Compound	Symmetry	Case	Method	Remark	Midgap formation energy [eV]
KNa2YSi6O15	No. 74	V(Na), in the growth that favours it most	r2SCAN with HSE06 band edges	further charges may be stable	0.57
ZnBeTe2	No. 31	V(Zn), in the growth that favours it most	r2SCAN+rVV10 with HSE06 band edges	further charges may be stable	-0.21